Simulation summary

TaAl3 (I4/mmm), D022 structure, in compression along [110], other stresses relaxed; r²SCAN (remark: past the first instability in r2SCAN); strain energy at 14% compressive strain 482.4 meV atom⁻¹; strain energy at 16% compressive strain 673.8 meV atom⁻¹; strain energy at 18% compressive strain 912.6 meV atom⁻¹; strain energy at 20% compressive strain 1206.7 meV atom⁻¹; strain energy at 22% compressive strain 1565.3 meV atom⁻¹; strain energy at 24% compressive strain 1998.4 meV atom⁻¹
W (Im-3m), ordered substitutional alloy with Cd occupying 1/16 of the W sites, W₁₅Cd (Pm-3m), neutral cell, [100] uniaxial tension with lateral and shear stresses relaxed; r²SCAN; energy relative to the unstrained structure at 15% tensile strain 243.9 meV atom⁻¹; energy relative to the unstrained structure at 17.5% tensile strain 297.8 meV atom⁻¹; energy relative to the unstrained structure at 18.8% tensile strain 324.3 meV atom⁻¹; energy relative to the unstrained structure at 20% tensile strain 349.1 meV atom⁻¹
W₅Si₃ (I4/mcm), W₅Si₃ structure, under uniaxial tensile stress along [100]; r²SCAN; energy relative to the unstrained structure at 1% tensile strain 1.7 meV atom⁻¹; energy relative to the unstrained structure at 2.5% tensile strain 10.2 meV atom⁻¹; energy relative to the unstrained structure at 5% tensile strain 37.2 meV atom⁻¹; energy relative to the unstrained structure at 7.5% tensile strain 75.6 meV atom⁻¹; energy relative to the unstrained structure at 10% tensile strain 120.9 meV atom⁻¹; energy relative to the unstrained structure at 12.5% tensile strain 169.0 meV atom⁻¹
CdS (P6₃mc), wurtzite, uniaxial tension along [2-1-10], all other stress components relaxed; r²SCAN; energy relative to the unstrained structure at 15% tensile strain 68.0 meV atom⁻¹; energy relative to the unstrained structure at 15.6% tensile strain 72.7 meV atom⁻¹; energy relative to the unstrained structure at 16.2% tensile strain 77.6 meV atom⁻¹; energy relative to the unstrained structure at 17.5% tensile strain 87.4 meV atom⁻¹; energy relative to the unstrained structure at 19.1% tensile strain 99.7 meV atom⁻¹; energy relative to the unstrained structure at 19.5% tensile strain 103.3 meV atom⁻¹